DFT results

copper at the coincidence-lattice interface between the (110) face of Mo and the (001) face of TiN (one solute per 0.84 nm² of interface, lattice-matched at 12:10 surface cells with a 26.2° twist, mismatch strain of -1.9% and -4.1% taken up by TiN) was studied in PBEsol (remark: not checked against measurements; an idealized interface, with no sites tried inside the TiN), where its E_seg,min (from a bulk Mo substitutional site, negative if bound) equals -1.30 eV.

Within r2SCAN, an O atom (bonded to 3 In and 1 Zn; 2.53 Å from the defect) at an O vacancy (charge 0; the missing O was bonded to 1 In, 1 Ga and 1 Zn; nearest metals Zn at 1.5 Å, Ga at 1.7 Å, In at 2.7 Å, Zn at 3.2 Å and Zn at 3.4 Å) in a-InGaZnO (In:Ga:Zn = 5:1:6) (remark: such values missed their lab check; a learned potential made the glass; it may ionize in a larger cell) is found to have a nuclear quadrupole coupling constant C_Q of ¹⁷O of 1.58 MHz and an asymmetry parameter η of the electric field gradient tensor of 0.89.

Within r2SCAN+rVV10, pseudomorphic Mg/Ta(100) (remark: this method missed its lab check on wetting) is found to have an energy change per atom on transferring metal from its unstrained bulk to monolayer 1 (negative when it wets) of -0.80 eV, an energy change per atom on transferring metal from its unstrained bulk to monolayer 2 of -0.03 eV, an energy change per atom on transferring metal from its unstrained bulk to monolayer 3 of 0.01 eV, a Δγ for the first monolayer, bulk-metal reference of -1.17 J/m², an Eb per atom at 1 ML vs. free atoms (positive = bound) of 2.61 eV and an overlayer-to-subsurface energy difference per atom, E_sub − E_surf, for the first ML capped by one substrate layer of 2.63 eV.

Within transition-state theory on optB88-vdW//r2SCAN+rVV10, the reaction O-H* + Ru(dmpd)2 → O-Ru(dmpd)* + Hdmpd (Ru(dmpd)2 = bis(2,4-dimethylpentadienyl)ruthenium) on amorphous SiO2 with 4.1 OH per nm² (1.45 nm² cell, gas at 10 Pa) (remark: r2SCAN+rVV10 missed its lab check on sticking probabilities; a higher saddle may lie on the way; a lower path may exist; one patch of a glass that a learned potential made; the saddle may be that of another motion; the slab has a lower form) is found to have a common logarithm of the net per-site reaction rate in s⁻¹ at 150 °C, competition from other reactions ignored of -4.4, a common logarithm of the net per-site reaction rate in s⁻¹ at 250 °C, competition from other reactions ignored of -0.6, a common logarithm of the net per-site reaction rate in s⁻¹ at 350 °C, competition from other reactions ignored of -0.2 and a common logarithm of the net per-site reaction rate in s⁻¹ at 450 °C, competition from other reactions ignored of -0.3.

Within ωB97X-D3(BJ), gaseous RuCp(SiH3)(CO)2⁻ (doublet, anion of: dicarbonyl(cyclopentadienyl)(silyl)ruthenium) is found to have a smallest C–Ru–Si bond angle of 84 deg, a largest carbon–ruthenium–silicon bond angle of 87 deg and a cyclopentadienyl–ruthenium–silicon angle of 121 deg.

gaseous HfBr3 (name: hafnium tribromide) was studied in ωB97X-D3(BJ), where its ω_1 (harmonic, 6 modes in ascending order) equals 40 1/cm, its ω_2 (harmonic, 6 modes in ascending order) equals 55 1/cm, its ω_3 (harmonic, 6 modes in ascending order) equals 55 1/cm, its ω_4 (harmonic, 6 modes in ascending order) equals 233 1/cm, its ω_5 (harmonic, 6 modes in ascending order) equals 284 1/cm and its ω_6 (harmonic, 6 modes in ascending order) equals 284 1/cm.

the gas-phase dissociation SF3 → SF2 + F was studied in CCSD(T)//ωB97X-D3(BJ) (remark: not checked against measurements), where its BDE(0 K) equals 2.34 eV.

Within RPBE ΔSCF on r2SCAN+rVV10 geometries, an Al atom (bonded to 3 C, and to Si and 2 Ti of the surface) of intact adsorbed AlMe3 on clean C54-TiSi2(001) (coverage 0.64 × 10¹⁴ cm⁻²) (remark: its lab check passed, but had no case like this; the thin slab distorts; the surface is metastable, as it has a lower form; its calibration, in a metal, may not carry over; a bond of the surface opens) is found to have an Al 2p3/2 core-level binding energy relative to EF (calibrated against one experimental peak) of 73.48 eV.

Within RPBE//rev-vdW-DF2, *NH3 → *NH2 + *H on C6H6*-precovered Mo(110), 1.7 C6H6* nm⁻² (A = 1.75 nm²) (remark: any barrier to entering the layer is left out) is found to have a transition-state level on the energy profile, with the gas-phase reactant as zero of 0.44 eV.

palladium cluster containing 2 atoms, supported on copper(111) (most stable structure located, not reacted with the substrate) was studied in PBEsol (remark: the same calculation in r2SCAN+rVV10 missed its lab check), where its per-atom dissociation energy of the supported cluster into isolated adatoms equals 0.20 eV, its dissociation energy for loss of one atom as an isolated adatom equals 0.39 eV, its energy per atom relative to the bulk metal equals 0.78 eV and its average energy per atom needed to remove all atoms of the cluster from the surface to vacuum as free atoms equals 3.67 eV.

Within transition-state theory on RPBE-D3(0) on r2SCAN+rVV10 geometries, one Ar atom on free-standing monolayer 1H-WS2 with two S vacancies, one in each face and as close as they can be (remark: not checked against measurements; bonds of the sheet break open; new bonds form within the sheet; an electronic state is unsure; rough, by a factor of ten or more; no tunnelling) is found to have a log10(rate/s⁻¹) for single-pore barrier crossing from the gas (p = 1 bar, T = 25 °C) of -134.8 and a log10(rate/s⁻¹) for single-pore barrier crossing from the gas (p = 1 bar, T = 400 °C) of -56.4.

the aqueous GeH2(OH)-SnH3 + F⁻ reaction (Ge–Sn cleavage, GeSn cluster model) (explicit solvation by 3 extra waters, 1 molar etchant, direct channel, not via an adduct) was studied in LC-ωPBE-D3(BJ)/SMD//B3LYP-D4 (remark: this method missed its lab check), where its reactant-complex free energy at 25 °C, referenced to the free reactants equals 29.2 kJ/mol, its G(TS1) − G(separated reactants) for Ge-F formation and Ge-Sn cleavage at 25 °C equals 122.2 kJ/mol, its G_rel of the intermediate after bond scission and attachment of a new group to the center (25 °C, reference: separated reactants) equals 111.4 kJ/mol, its ΔG(TS2, Ge–O formation + H transfer) vs. separated reactants at 25 °C equals 141.4 kJ/mol and its ΔG(separated reactants → product complex) at 25 °C equals 56.6 kJ/mol.

HfCp(NMe2)3 adsorbed on amorphous HfO2 with 6.7 OH per nm² (coverage 0.84 per nm², reacted: split into HfC9H17N2 (on O) and C2H7N (with H from the surface, unbound), 1 Hf-N bond opened) was studied in HSE06-D3//r2SCAN+rVV10 (remark: not checked against measurements; one small patch, and a learned potential made the glass; other products may be lower), where its adsorption energy of the reacted state relative to the gas-phase molecule (negative if exothermic) equals -2.25 eV.

A Zn atom (bonded to 4 O; to 5 O without the defect; 2.33 Å from the defect) at an O vacancy holding two H (charge +2; as one H on metal and a hydroxyl; the missing O was bonded to 2 In and 2 Zn; nearest metals In at 1.9 Å, In at 2.1 Å, Zn at 2.4 Å, Zn at 3.1 Å and Ga at 3.6 Å) in low-density a-InGaZnO4 (ρ = 5.53 g/cm³) was studied in HSE06 on r2SCAN geometries (remark: such values missed their lab check; a learned potential made the glass), where its ⁶⁷Zn C_Q equals -22.0 MHz.

The reaction butanal → C4H7O* + H* (as an enolate) on monoclinic ZrO2(-111), hydroxylated (4.5 bridging OH per nm²) (supercell area of 1.33 nm²) was studied in rev-vdW-DF2//r2SCAN+rVV10 (remark: r2SCAN+rVV10 missed its lab check on barriers; includes a rearrangement of the surface), where its ΔE‡ (from the adsorbed state) equals 0.55 eV.

The reaction H* + H* → H2(g) (recombinative desorption) at two neighbouring rebonded atoms at a step's foot (Ge-H and Ge-H) on otherwise Cl-passivated Si(001)-2×1 surface with rebonded SB steps (surface supercell of 4.73 nm²) was studied in RPBE//r2SCAN+rVV10 (remark: not checked against measurements; a state with two lone dangling bonds may have a lower, spin-polarized form), where its reaction energy with products at infinite separation equals 1.36 eV, its E_rxn, adsorbed final state, no desorption equals 1.38 eV and its E_des of the gaseous product equals -0.02 eV.

Within PBE0-D3(BJ)//ωB97X-D3(BJ), the gas-phase dissociative ionization e⁻ + MoOCl(NH2) → MoO(NH2) + Cl⁺ + 2 e⁻ (remark: not checked against measurements; a ground state's spin is unsure) is found to have a thermodynamic threshold energy at 0 K of 17.37 eV.

wurtzite Al0.75Sc0.25N with 2.08% Lu on the cation sublattice (σ = 0, Al35Sc12LuN48 SQS (one configuration), homogeneous P reversal, wurtzite → h-BN-like → inverted wurtzite) was studied in r2SCAN+rVV10 (remark: not checked against measurements), where its switching barrier Eb equals 118.6 meV per formula unit, its end-point energy difference of the switching path (final minus initial) at fixed dopant arrangement equals 7.6 meV per formula unit and its Psp (half the switching charge along c) equals 116.1 μC cm⁻².

The reaction Hf(NMe2)4 → C8H23HfN4* + H* (by C-H scission; Hf(NMe2)4 = tetrakis(dimethylamido)hafnium) at a full inhibitor layer of methanesulfonic acid (bound by MeSO3H → CH3SO3* + ½ H2; 6.1 per nm²) on bare W(110) (1.48 nm² cell, gas at 10 Pa) was studied in transition-state theory on optB88-vdW//r2SCAN+rVV10 (remark: not checked against measurements; a product has no bond to the surface, and might desorb; an inhibitor lifts off the surface, over an unknown barrier; an unconfirmed saddle; assumes that the H is carried off; includes a rearrangement of the surface; the inhibitors move aside, over an unknown barrier; with estimated vibrations), where its common logarithm of the net per-site reaction rate in s⁻¹ at 150 °C, competition from other reactions ignored equals -8.2, its common logarithm of the net per-site reaction rate in s⁻¹ at 250 °C, competition from other reactions ignored equals -8.0 and its common logarithm of the net per-site reaction rate in s⁻¹ at 350 °C, competition from other reactions ignored equals -7.7.

Within r2SCAN, an In atom (bonded to 6 O; 3.56 Å from the defect) at interstitial H (charge -1; as a hydroxyl; nearest metals Ga at 2.7 Å, Zn at 2.7 Å, In at 2.9 Å, In at 2.9 Å and In at 3.1 Å) in amorphous In-Ga-Zn oxide (In:Ga:Zn = 2:2:1) (remark: such values missed their lab check, which had only other elements; a learned potential made the glass; metals trap two of the electrons, and in HSE06 such forms are almost never as stable as charge +1) is found to have a ¹¹⁵In quadrupolar coupling constant C_Q of 204 MHz and an asymmetry parameter η of the electric field gradient tensor of 0.68.

Within transition-state theory on rev-vdW-DF2//r2SCAN+rVV10, the reaction BuCCH → C6H9* + H* (by C-H scission; BuCCH = 1-hexyne) on amorphous Al2O3 with 7.2 OH per nm² (1.11 nm² cell, gas at 10 Pa) (remark: this method missed its lab check on sticking probabilities; a lower path may exist; includes a surface proton's move; one patch of a glass that a learned potential made; the slab has a lower form; with estimated vibrations) is found to have a log10 of the forward rate constant from the adsorbed state (s⁻¹) at 250 °C of 0.1.

Mn substituting for Mo adjacent to V_Se in free-standing monolayer 2H-MoSe2 was studied in HSE06 (remark: the spin is unsure; may be a broken-symmetry spin state; such sites, shapes and spins missed their lab check), where its μ_spin, net, at charge 0 equals 1 Bohr magnetons.

a Si dangling bond (backed by three O) with added H near the interface of SiO2 on Si(001) (model 2) (at a depth of 2.6 Å in amorphous SiO2 from interface 1) was studied in HSE06 (remark: one site in one model; its depth differs with its charge; a lower structure may be missing; this method missed its lab check), where its binding energy (positive if bound) relative to interstitial H 5.3 Å into the amorphous SiO2 (Fermi level at the VBM of Si) equals 2.86 eV.

Within r2SCAN+rVV10, one HF molecule in Si30C10O55H30 model of organosilicate glass (SiCOH) with a methyl-to-silicon ratio of 1:3 (TS geometry at one supercell's bottleneck, centred 2.5 Å from the nearest atom of the empty host, with a closest H–O contact of 2.26 Å) (remark: the glass is a bond-switching model; a lower path may be missing) is found to have a highest harmonic vibrational wavenumber of the guest in the rigid glass of 3950 1/cm, a harmonic vibrational frequency of the guest's 2nd highest mode with the glass atoms frozen of 450 1/cm, a 3rd highest harmonic eigenfrequency of the guest with the glass immobilised of 130 1/cm, a guest harm. vib. freq. (4th highest, glass fixed) of 80 1/cm and a guest harm. vib. freq. (5th highest, glass fixed) of 70 1/cm.